Calculated properties

We ran r²SCAN on the (10-11) surface of Ti2Cr2C3 in R-3m (10.1 Å film) and found that its net magnetic moment μ is 0.46 μB/atom.

When pyrite-type MgTe2 in Pa-3 is calculated with GLLB-SC, the computed bandgap energy is 1.99 eV.

We ran PET-OMAD-S (machine-learned potential) on Mo4GaGeC2 in P-6m2, No. 187 (remark: without LO-TO splitting) and found that its maximum zone-center phonon frequency (no LO-TO splitting) is 615 cm^-1.

We ran LDA on GaSiO3 in P-31m, No. 162 and found that its conduction-band effective mass is 0.37 m_e.

We ran r²SCAN+rVV10 on SnVPtS6 in Cm, No. 8 (remark: doubtful: it includes the strain energy of another functional's geometry) and found that its formation energy per atom is -0.68 eV per atom.

We ran PET-OMat-S (machine-learned potential) on neutral antisite Ti on the Al sublattice in Ti6Al2N in P-3m1, No. 164 (pure-element reservoirs, 27-atom supercell) and found that its energy of formation is 1.32 eV.

When Zn6S5Te in C2 is calculated with HSE06, the average volume per atom is 21.3 Å³ per atom.

We ran PET-OMat-S+D3(BJ) (machine-learned potential) on CuAgZnBr4 in P222 and found that its speed of sound (shear waves, polycrystal) is 0.863 km/s and its θD from the mean sound velocity is 97.34 K.

When Zn substituting for Pb in pyrite-type PbO2 in Pa-3 (25% Zn) is calculated with r²SCANh, the computed energy separation between the highest filled and lowest empty states is 0.000 eV, the net spin magnetization integrated over the cell is 2.074 μ_B and the highest spin moment of any atom is 0.319 μ_B.

We ran MACE-MPA-0 (machine-learned potential) on a neutral Te vacancy in LaTeO4F in C2/m, No. 12 (pure-element reservoirs, 28-atom supercell) and found that its energy of formation is 5.67 eV.

We ran optB88-vdW on a neutral Nb vacancy in a sheet of TaNbAgS4 (28-site supercell) and found that its electronic density of states near the Fermi level (within about 0.4 eV) is 0.472 states/eV per atom.

We ran optB88-vdW on Ag2TlBiCl6 in R3 and found that its computed largest Eg near the Fermi energy is 2.518 eV and its computed energy separation between the highest filled and lowest empty states is 2.518 eV.

When the (100) face of In2BSb3 in I-4m2, No. 119 (t_film = 6.4 Å) is calculated with r²SCAN, the average nearest-neighbor distance is 2.574 angstrom, the distance between the top and bottom atomic planes of the slab is 5.202 angstrom and the min. internuclear distance is 2.246 angstrom.

We ran r²SCAN on Sc2CoIn in P4/mmm and found that its formation energy per atom is -0.49 eV per atom.

We ran GGA-PBEsol on Y4Co4Ga in C2/m, No. 12 and found that its electronic density of states near the Fermi level (within about 0.2 eV) is 0.985 states/eV per atom.

We ran GGA-PBEsol on a neutral Ti vacancy (site 1 of 2) in Hf3ZrTi2N6 in P1, No. 1 (pure-element reservoirs, 36-atom supercell) and found that its energy of formation is 2.94 eV.